Calculated properties

According to PBEsol, wurtzite indium phosphide (-4.5% biaxial strain in the (10-10) plane, other dimensions held) has an E(ε) − E(0) of 57.08 meV per atom and a mean in-plane stress (negative in compression) of -8.598 GPa.